Computed values

In6GaP7 [R3m] | DFT-PBEsol | stiffness matrix element C13: 38.85 GPa | stiffness matrix element C33: 131.0 GPa | stiffness matrix element C44: 29.79 GPa | isotropic Poisson ratio (VRH): 0.288 | H_V (empirical estimate): 5.106 GPa | speed of sound (longitudinal, polycrystalline): 4.915 km/s
Ta2NbPd [P4/mmm] | DFT-PBEsol | stiffness matrix element C13: 184.1 GPa | stiffness matrix element C33: 269.1 GPa | stiffness matrix element C44: 79.94 GPa | isotropic Poisson ratio (VRH): 0.349 | speed of sound (longitudinal, polycrystalline): 4.715 km/s | aggregate shear-wave velocity V_S: 2.272 km/s
PbFe2Ba3Se9 [P-3m1] | DFT-PBEsol | stiffness matrix element C13: 33.02 GPa | stiffness matrix element C33: 42.34 GPa | stiffness matrix element C44: 7.42 GPa | largest on-site spin moment: 2.541 Bohr magnetons | isotropic Poisson ratio (VRH): 0.436 | speed of sound (longitudinal, polycrystalline): 2.852 km/s
MgGeN2 (magnesium germanium nitride) [I-42d] | SG4 | stiffness matrix element C13: 139.3 GPa | stiffness matrix element C33: 174.5 GPa | stiffness matrix element C44: 135.5 GPa | isotropic Poisson ratio (VRH): 0.289 | speed of sound (longitudinal, polycrystalline): 7.679 km/s | aggregate shear-wave velocity V_S: 4.181 km/s
HgAlSCl [P3m1] | DFT (LDA) | stiffness matrix element C13: 8.55 GPa | stiffness matrix element C33: 34.49 GPa | stiffness matrix element C44: 5.69 GPa | isotropic Poisson ratio (VRH): 0.287
Cu2AuMg [I-4m2] | DFT-PBEsol | stiffness matrix element C13: 109.1 GPa | stiffness matrix element C33: 158.1 GPa | stiffness matrix element C44: 63.71 GPa | ħω_p (directional average): 8.122 eV | ab-plane unscreened plasma frequency: 7.932 eV | intraband plasma frequency ω_p (E ∥ c): 8.489 eV
CaBaOTe [P63mc] | BEEF-vdW | stiffness matrix element C13: 26.45 GPa | stiffness matrix element C33: 53.61 GPa | stiffness matrix element C44: 20.36 GPa | isotropic Poisson ratio (VRH): 0.315 | speed of sound (longitudinal, polycrystalline): 3.578 km/s | aggregate shear-wave velocity V_S: 1.861 km/s
Ga5In2P7 [I-4m2] | DFT-PBEsol | stiffness matrix element C13: 58.20 GPa | stiffness matrix element C33: 122.2 GPa | stiffness matrix element C44: 57.21 GPa | isotropic Poisson ratio (VRH): 0.260 | H_V (empirical estimate): 6.813 GPa | speed of sound (longitudinal, polycrystalline): 5.634 km/s